Hf3Mo2Pd [Cmmm] | DFT-PBEsol | elastic-constant Debye temperature T_D 279.3 K
AgAlHg₂S₄ [I4̄2m], lead replacing silver, 1 of 5 replaced | DFT-r2SCAN | substitution energy 0.61 eV
Al₄CoRhRu₂ [R3m], (112̄0) face, thickness t = 6.2 Å | DFT-PBEsol | surface formation energy 2.51 J m⁻²
PtCuAl [F-43m], (110) surface, 6.1 Å film | PET-OMat-S (machine-learned potential) | surface formation energy 1.13 J m⁻²